compound & space group & theory & result \\
\hline
Tl3CdSr4 & I4/mmm, tetragonal & r²SCAN & unscreened intraband plasma energy 4.37 eV; lowest unscreened intraband plasma energy over electric-field directions 4.21 eV; energy of the lowest-lying plasmon 7.14 eV; localized surface plasmon resonance quality factor −ε1/ε2 at 633 nm 1.2; solar absorptance of an opaque sample 31 %; luminous transmittance of a 10 nm thick film 42 % \\
AlCu4Ca2Ge3 & P-4m2, tetragonal & r²SCAN & unscreened intraband plasma energy 5.64 eV; lowest unscreened intraband plasma energy over electric-field directions 5.35 eV; energy of the lowest-lying plasmon 14.66 eV; localized surface plasmon resonance quality factor −ε1/ε2 at 633 nm 0.38; solar absorptance of an opaque sample 37 %; luminous transmittance of a 10 nm thick film 36 % \\
Cu2Hf3Sc & P4mm, tetragonal & r²SCAN & unscreened intraband plasma energy 3.58 eV; lowest unscreened intraband plasma energy over electric-field directions 2.57 eV; energy of the lowest-lying plasmon 15.26 eV; solar absorptance of an opaque sample 41 %; luminous transmittance of a 10 nm thick film 21 %; width of the hyperbolic region 0.00 eV \\
Mo6HoSe8 & R-3, rhombohedral & r²SCAN & unscreened intraband plasma energy 1.26 eV; lowest unscreened intraband plasma energy over electric-field directions 0.83 eV; energy of the lowest-lying plasmon 21.21 eV; solar absorptance of an opaque sample 60 %; luminous transmittance of a 10 nm thick film 27 %; width of the hyperbolic region 0.00 eV \\
PdRhP & P4/nmm, tetragonal & r²SCAN & unscreened intraband plasma energy 2.96 eV; lowest unscreened intraband plasma energy over electric-field directions 2.89 eV; energy of the lowest-lying plasmon 19.93 eV; solar absorptance of an opaque sample 49 %; luminous transmittance of a 10 nm thick film 27 %; width of the hyperbolic region 0.00 eV \\
GaZn12Au6 & R-3, rhombohedral & r²SCAN & unscreened intraband plasma energy 5.09 eV; lowest unscreened intraband plasma energy over electric-field directions 4.65 eV; energy of the lowest-lying plasmon 10.37 eV; localized surface plasmon resonance quality factor −ε1/ε2 at 633 nm 0.42; solar absorptance of an opaque sample 27 %; luminous transmittance of a 10 nm thick film 12 % \\
Al2GaCuRh2Hf3 & Amm2, orthorhombic & r²SCAN & unscreened intraband plasma energy 3.48 eV; lowest unscreened intraband plasma energy over electric-field directions 1.61 eV; energy of the lowest-lying plasmon 17.19 eV; solar absorptance of an opaque sample 42 %; luminous transmittance of a 10 nm thick film 20 %; width of the hyperbolic region 0.37 eV \\
Ir19Ca5P12 & P-62m, hexagonal & r²SCAN & unscreened intraband plasma energy 1.18 eV; lowest unscreened intraband plasma energy over electric-field directions 0.94 eV; energy of the lowest-lying plasmon 21.84 eV; solar absorptance of an opaque sample 51 %; luminous transmittance of a 10 nm thick film 25 %; width of the hyperbolic region 0.00 eV \\
Ca2Pd3Ga4Si & P-4m2 & r²SCAN & unscreened intraband plasma energy 5.11 eV; lowest unscreened intraband plasma energy over electric-field directions 2.98 eV; energy of the lowest-lying plasmon 13.31 eV; localized surface plasmon resonance quality factor −ε1/ε2 at 633 nm 0.77; solar absorptance of an opaque sample 32 %; luminous transmittance of a 10 nm thick film 36 % \\
Na2RhP2 & P4/mbm & r²SCAN & unscreened intraband plasma energy 3.54 eV; lowest unscreened intraband plasma energy over electric-field directions 2.30 eV; energy of the lowest-lying plasmon 1.09 eV; transparency window width above the plasmon energy 0.01 eV; solar absorptance of an opaque sample 67 %; luminous transmittance of a 10 nm thick film 51 % \\
ScNb & P21/m & r²SCAN & unscreened intraband plasma energy 3.07 eV; lowest unscreened intraband plasma energy over electric-field directions 2.54 eV; energy of the lowest-lying plasmon 8.88 eV; solar absorptance of an opaque sample 38 %; luminous transmittance of a 10 nm thick film 15 %; width of the hyperbolic region 0.00 eV \\
Sn3Au2Y2 & Cmcm, orthorhombic & r²SCAN & unscreened intraband plasma energy 2.96 eV; lowest unscreened intraband plasma energy over electric-field directions 2.38 eV; energy of the lowest-lying plasmon 13.05 eV; localized surface plasmon resonance quality factor −ε1/ε2 at 633 nm 0.33; solar absorptance of an opaque sample 38 %; luminous transmittance of a 10 nm thick film 20 % \\